Lu1 Pd1 Sn1 (space group P-62m, #189), r²SCAN geometry | r2SCAN + Boltzmann transport with a constant relaxation time (remark: this method missed its lab check on Hall coefficients for a constant mean free path; so anisotropic that a polycrystal's value can lie far from the mean) | ordinary RH at 295 K (H ∥ a, low-field limit, negative if electron-like): 1.84 ×10⁻¹⁰ m³/C | weak-field ordinary Hall constant at 295 K for a c-axis field (positive if hole-like): 31.7 ×10⁻¹⁰ m³/C | low-field ordinary Hall constant at 295 K, averaged over field directions (positive if hole-like): 11.8 ×10⁻¹⁰ m³/C
the reaction cyclo[CH(SiCl3)CHCHCHCH]* → (Cp)* + SiCl3* on Si-terminated TaSi2(10-12) | r2SCAN+rVV10//rev-vdW-DF2 (remark: not checked against measurements) | ΔEr (each adsorbed species calculated separately): -0.16 eV
amorphous Ga-Zn-O with Ga:Zn = 1:1, Ga atom (bonded to 5 O; 2.95 Å from the defect) at an O vacancy holding one H (charge -1; as H on metal; the missing O was bonded to 2 Ga and 2 Zn; nearest metals Ga at 1.3 Å, Zn at 1.8 Å, Zn at 2.1 Å, Zn at 3.2 Å and Zn at 3.4 Å) | HSE06 on r2SCAN geometries (remark: such values missed their lab check; a learned potential made the glass; metals trap two of the electrons, and in HSE06 such forms are almost never as stable as charge +1) | ⁷¹Ga QCC (C_Q): 21.8 MHz
aqueous cleavage of the Si-N bond of Si(OPO(OH)2)(OH)2-NHSiH3 (a cluster model of nitride in phosphoric acid) by acid hydrolysis with H3O⁺, microsolvated by 3 extra waters, 1 mol/L etchant, associative route | LC-ωPBE-D3(BJ)/SMD//B3LYP-D4 (remark: this method missed its lab check) | ΔG(separated reactants → reactant complex) at 25 °C: 13.4 kJ mol⁻¹ | ΔG‡(TS1) vs. separated reactants (Si–O formation, 25 °C): 23.6 kJ mol⁻¹ | Gibbs free energy of the first intermediate (adduct) relative to the separated reactants at 25 °C: 0.4 kJ mol⁻¹ | ΔG(separated reactants → TS2) at 25 °C (H transfer): 6.6 kJ mol⁻¹ | relative Gibbs energy of the adduct INT2 (25 °C, separated reactants as zero): 2.1 kJ mol⁻¹ | Gibbs free energy of TS3 (Si-N bond cleavage) relative to the separated reactants at 25 °C: 23.3 kJ mol⁻¹
WCl5(ads) on TiN(111) with oxygen termination (1 ML, next nitrogen sites) and an H:O ratio of 1:3 in the terminating layer, H being bound to O, coverage 1.08 × 10¹⁴ cm⁻², molecular state | r2SCAN+rVV10 (remark: an idealized termination) | min. d(H···Cl), H-bond with surface O-H as the donor: 2.01 Å | largest change in d(W–Cl) from the free to the adsorbed molecule: 0.099 Å
Nb-terminated C40 NbSi2(10-10) with a flat, clean surface, cut with its top layer 0.66 Å above the next (Si) layer, primitive surface cell | r2SCAN + Boltzmann transport (remark: this method missed its lab check on pure metals) | diffusivity of surface scattering, 1 - p (0 if perfectly specular): 0.382 | current-direction-averaged slope of film resistivity versus inverse thickness per surface, thick-film limit: 12.39 μΩ cm nm | surface-scattering contribution to the resistivity–thickness product per surface, thick-film limit, current along [1-210]: 12.82 μΩ cm nm | surface-scattering contribution to the resistivity–thickness product per surface, thick-film limit, current along [0001]: 11.94 μΩ cm nm | complement of the specularity parameter, 1 - p, before structural relaxation (0 for specular scattering): 0.403 | fully diffuse value of one surface's contribution to (ρ − ρ0)d in a thick film: 32.40 μΩ cm nm
gas-phase dissociative electron attachment e⁻ + CoMe(CO)3 → Co(CO)3 + CH3⁻ | B2GP-PLYP-D3(BJ)//ωB97X-D3(BJ) (remark: not checked against measurements; the double hybrid and the other functionals disagree; a ground state's spin is unsure; spin-contaminated) | minimum energy thermochemically required for the reaction at 0 K: 2.94 eV
reaction MoF6* + H* → MoF5* + HF* on Si-terminated Mo5Si3(110) | harmonic transition-state theory on optB88-vdW//rev-vdW-DF2 (remark: the same calculation in rev-vdW-DF2 missed its lab check on barriers; a much lower path may exist; DFT didn't follow the whole path) | log10 of the forward rate constant in site⁻¹ s⁻¹ at 200 °C and unit coverages: -5.4 | log10 of the forward rate constant in site⁻¹ s⁻¹ at 300 °C and unit coverages: -2.3 | log10 of the forward rate constant in site⁻¹ s⁻¹ at 400 °C and unit coverages: -0.1 | log10(k_rev/s⁻¹) at 300 °C, per site at unit coverages: -0.6